CH2CCHCCH on the (100) surface of iridium by detailed balance with unit sticking on rev-vdW-DF2 (remark: this method missed its lab check on binding energies) → log10(kd/s⁻¹) for desorption at 200 °C -40.8, log10(kd/s⁻¹) for desorption at 300 °C -30.1, log10(kd/s⁻¹) for desorption at 400 °C -22.6